BC2As (space group Pmm2, orthorhombic), (100) plane strained biaxially by -1% / PET-MAD-S 1.6 (machine-learned potential) / atomic volume 9.0 Å³ per atom
Sn4S2SeTe (space group Pm) / GW (G0W0@PBEsol) / calculated band-gap energy 0.65 eV
GeSi2O6 (space group C2) / HSE06@PBE / calculated band-gap energy 6.69 eV
Si5C4Ge (space group R3m) / PET-OMat-S (machine-learned potential) / frequency of the lowest Γ-point optical mode (negative values denote imaginary frequencies) 41.44 cm⁻¹
InGa3N4 (space group Pm, monoclinic), [010] axis strained uniaxially by -2% / PBE / hole effective mass mh* harmonically averaged over directions 0.295 m0 / ΔE vs. the undeformed cell 3.858 meV per atom / uniaxial stress (tension positive) -4.791 GPa
zinc-blende SnGe / GFN1-xTB (tight binding) / VRH shear modulus G 22.62 GPa / Hill Young's modulus EH 60.80 GPa / elastic stiffness coefficient c11 86.44 GPa / elastic stiffness coefficient c12 54.33 GPa / elastic stiffness coefficient c44 28.46 GPa
Ti3C2Ge MAX phase, (0001) plane strained biaxially by +2.4% / LDA / near-Fermi-level density of states (DOS, window half-width ≈ 0.4 eV) 0.304 states/eV per atom / ΔE vs. the undeformed cell 17.89 meV per atom / average of the two in-plane principal stresses (tension taken as positive) 9.864 GPa
Sc3NSe3 (space group P-62m, hexagonal), +3% [11-20] uniaxial strain, lateral dimensions fixed / CHGNet 0.3.0 (machine-learned potential) / ΔE vs. the undeformed cell 5.210 meV per atom / uniaxial stress (tension positive) 2.931 GPa